1. O3* → O2* + O* on Rh(111) already carrying 4.0 × 10¹⁴ Cl adatoms/cm², in-plane cell area 1.01 nm²: RPBE//rev-vdW-DF2 (remark: not checked against measurements; an adsorbed state may be short-lived; it may split as it lands) reaction energy with each species adsorbed separately -2.14 eV
2. bare, unpassivated (001) surface of the monoclinic polymorph of HfO2, Cl atom (bonded to Mo, and to Hf of the surface) of intact adsorbed MoO2Cl2, surface concentration Γ = 0.95 nm⁻²: r2SCAN ΔSCF on r2SCAN+rVV10 geometries (remark: not checked against measurements; the surface is metastable, as it has a lower form; partly dissociated, with a bond stretched by over 18%; at best metastable, as a reacted form is lower; a bond of the surface opens) Cl 2p3/2 binding energy shift relative to Cl bonded to Mo in gas-phase MoO2Cl2 -2.73 eV, Cl 2p3/2 initial-state shift vs. Mo-bound Cl in MoO2Cl2(g) -1.48 eV, core-hole screening part of the Cl 2p3/2 CLS relative to Cl bonded to Mo in an isolated MoO2Cl2 molecule -1.25 eV
3. clean (110) surface of NiAl, C atom (bonded to 3 H and C; one of 3 alike) of intact adsorbed tBuNH2, surface concentration Γ = 1.08 nm⁻²: PBEsol ΔSCF on r2SCAN+rVV10 geometries (remark: its lab check passed, but had no case like this; the hole is probably overscreened in this small cell) C 1s core-level binding energy relative to E_F (calibrated against one experimental peak) 285.06 eV
4. initially bare RuAl(110), after adsorbing 23.9 O per nm², reaction H2O(g) → O(surface) + H2(g), 1.00 nm² cell: RPBE//r2SCAN+rVV10 (remark: r2SCAN+rVV10 missed its lab check; a rebuilt layer, which a real surface needn't reach; r2SCAN+rVV10's magnetism here may be an artefact) coverage-averaged reaction energy, 0 → this coverage -0.80 eV
5. gaseous Re(OH)4⁻, triplet, anion of: tetrahydroxorhenium: r2SCAN-D4//ωB97X-D3(BJ) (remark: the singlet is spin-contaminated, so the true gap is probably about twice this; a ground state's spin is unsure) E(singlet) − E(triplet) 0.26 eV
6. alpha-quartz O2Si, complex of interstitial O and a Ge dopant on a Si site (O_i–Ge_Si), charge +1, spin 1/2, about C1 symmetry, nucleus: Si with 4 O at 1.60 to 1.63 Å, 4.71 Å from the atom with the most spin: PBEsol on HSE06 geometries spin density integrated over the atom's Voronoi cell 0.001 electrons
7. Ru(0001) (clean surface), ordered monolayer of the thiol C10H5F17S (R-SH → RS* + ½ H2, R = 1H,1H,2H,2H-perfluorodecyl), 1-molecule cell, 2.65 molecules/nm²: rev-vdW-DF2 (remark: this kind of calculation missed its lab check) film thickness from the topmost atom of the uncoated substrate to the topmost atom of the monolayer, ignoring hydrogen 11.8 angstrom
8. (100)-oriented Si0.5Ge0.5 with a 2×1 surface whose dimer atoms each carry one H, etch step (*Ge)(*GeH)(*Si)SiH + HF(g) → (*GeH)(*Si)SiHF + *GeH (HF breaking the Si-Ge back bond), target Si bound before the step to H at 1.49 Å, another Si at 2.36 Å and two Ge neighbours at 2.40 and 2.45 Å, 2.40 Å bond severed, in-plane cell area 1.22 nm²: r2SCAN+rVV10 (remark: this method missed its lab check on barriers; one random arrangement of the alloy) energy barrier from the adsorbed reactants to the transition state 1.54 eV, barrier height relative to the separated reactants 1.30 eV, reverse barrier 1.67 eV
9. surface reaction CuI* + H* = Cu* + HI* on the (111) facet of Cu: harmonic transition-state theory on r2SCAN+rVV10//rev-vdW-DF2 (remark: the same calculation in rev-vdW-DF2 missed its lab check on barriers; probably too high; no saddle, and the path may rise further) log10(k_f/s⁻¹) at 200 °C, per site at unit coverages -6.7, log10(k_f/s⁻¹) at 300 °C, per site at unit coverages -2.8, log10(k_f/s⁻¹) at 400 °C, per site at unit coverages -0.1
10. the gas-phase dissociative ionization e⁻ + Zr(MeCp)Me(OMe) → Zr(MeCp)(OMe) + CH3⁺ + 2 e⁻: B2GP-PLYP-D3(BJ)//ωB97X-D3(BJ) (remark: not checked against measurements) E_th (thermochemical, 0 K) 12.76 eV
11. free pair of neutral phosphorus and selenium atoms, lowest state found, impact parameter b = 0, vs. E_cm: scalar-relativistic MP2 (remark: not checked against measurements) distance of closest approach at 1000 eV 0.506 angstrom
12. a vacancy of Hf beside a vacancy of S in free-standing monolayer 1T-HfS2: DFT-HSE06 (remark: one charge is never the lowest in HSE06 (negative U); such values missed their lab check) charge-state transition level (0/-) referenced to the VBM 1.98 eV, charge-state transition level (0/-) under the CBM 0.20 eV, ε(0/-1) − E_vac -5.07 eV, charge-state transition level (-/2-) referenced to the VBM 1.34 eV, charge-state transition level (-/2-) under the CBM 0.84 eV, ε(-1/-2) − E_vac -5.72 eV
13. the gas-phase reaction AlEt2Cl + NH3 → AlEtCl(NH2) + C2H6: transition-state theory on r2SCAN-D4//PBE0-D3(BJ) (remark: not checked against measurements; the barrier from the reactants' complex may be much higher) log10 k_eff (s⁻¹) per molecule at 100 Pa co-reactant pressure and 200 °C 2.8, log10 k_eff (s⁻¹) per molecule at 100 Pa co-reactant pressure and 300 °C 2.7, log10 k_eff (s⁻¹) per molecule at 100 Pa co-reactant pressure and 400 °C 2.7
14. vacancy-compensated antipolar Pbca-Hf0.5Zr0.5O2 (3.12 cation% Gd, 3.12 cation% Ga, 1.56% of O sites vacant), zero stress, one Hf15Zr15GdGaO63 special quasirandom structure (SQS): DFT-PBEsol (remark: not checked against measurements) E − E_Pca2_1 -12.6 meV per formula unit
15. perovskite-phase SrHfO3 with La occupying 1 of the Sr sites and N occupying 1 of the O sites in 8 formula units, configuration: lowest-energy found, stress: none, space group: Pm: r2SCAN+rVV10 (remark: not checked against measurements) O character of the CBM 0.06
16. the gas-phase ion-pair formation e⁻ + AlH2(OiPr) → AlH(OiPr)⁺ + H⁻ + e⁻: r2SCAN-D4//ωB97X-D3(BJ) (remark: not checked against measurements) E_th (thermochemical, 0 K) 9.55 eV
17. Ni3Si [#221], silicon-on-nickel-site plus nickel monovacancy pair: RPBE (remark: the same calculation in r2SCAN missed its lab check on diffusion in compounds; uses lower magnetic states in which it wasn't relaxed) effective defect formation energy in the stoichiometric compound at 300 °C 2.24 eV
18. Si-I, Pt interstitial (Pt_i), at the global minimum of its migration energy profile: DFT-PBEsol (remark: the same calculation in r2SCAN missed its lab check) lowest principal elastic dipole moment at charge 0 (positive sign: defect expands the lattice) 6.6 eV, P_2 (q = 0), elastic dipole tensor eigenvalue with P_1 ≤ P_2 ≤ P_3 (positive for expansion) 7.8 eV, P_1 in the 0 charge state (elastic dipole principal values ordered P_1 ≥ P_2 ≥ P_3, positive for dilatation of the crystal) 7.8 eV
19. near-interface Si dangling-bond defect backed by one N and two C at nitrided SiO2 on 4H-SiC(11-20), 0.6 Å into the 4H-SiC from interface 2, total charge 0, reaction: Si• + HF → Si-F + H: RPBE (remark: one path at one site in one model; not checked against measurements) energy change from the isolated neutral dangling bond and gaseous HF to the initial state 0.91 eV, energy of the transition state with respect to the neutral dangling bond plus free HF 1.52 eV, E_FS relative to neutral DB + HF(g) 0.08 eV, reaction energy ΔE_r with non-interacting reactants and non-interacting products -0.17 eV
20. free pair of neutral nickel and gold atoms, lowest state found, E(AB) − E(A) − E(B): scalar-relativistic ωB97M-V (remark: not checked against measurements) pair interaction energy at an interatomic distance of 1.4 Å 26.43 eV, pair interaction energy at an interatomic distance of 1.5 Å 16.20 eV, pair interaction energy at an interatomic distance of 1.6 Å 9.468 eV, pair interaction energy at an interatomic distance of 1.8 Å 2.194 eV, pair interaction energy at an interatomic distance of 2 Å -0.805 eV, pair interaction energy at an interatomic distance of 2.2 Å -1.913 eV
21. gas-phase reaction Si(CH3)3(OCH(CH2N(CH3)2)(CH3)) → CH3N(CH3)CH2C(CH3)O + SiH(CH3)3: PBE0-D3(BJ) ν_imag of the transition state (magnitude) 452 cm⁻¹, d_TS(C-H), breaking bond 1.423 angstrom, d_TS(Si-O), breaking bond 2.396 angstrom, r(Si···H) of the newly forming bond in the transition structure 1.633 angstrom
22. SiF4 on the 0.5 ML threefold-O (2×1) precovered W(110) surface, molecular adsorbate, areal density 0.88 nm⁻²: r2SCAN+rVV10 closest-contact distance between adsorbate Si and surface O atoms not bonded to each other 2.88 angstrom, largest Si-F bond length change, adsorbed minus free molecule 0.007 angstrom
23. rocksalt NTi, diffusion of the Ta_Ti-V_Ti complex, path: the lowest for long-range travel: RPBE (remark: not checked against measurements) diffusion barrier 4.51 eV, migration volume (positive if pressure raises the barrier) 8.1 Å³, minimum ∂E_m/∂ε_biax over orientations, (001) plane, tensile strain positive -336 meV/%, biaxial strain sensitivity of the activation energy for migration, (001) plane, tension positive, signed maximum over orientations -140 meV/%, lowest (signed) strain coefficient of the migration energy among orientations, under uniaxial tension along [100] -137 meV/%, largest (most positive) strain coefficient of the migration energy among orientations, under uniaxial tension along [100] 23 meV/%
24. complex of MoHF5 with Al(CH3)2F formed when MoF6 and AlH(CH3)2 exchange ligands in the gas phase, spin singlet: PBE0-D3(BJ)//ωB97X-D3(BJ) (remark: not checked against measurements) ΔH_298 with respect to the isolated reactants -202.5 kJ mol⁻¹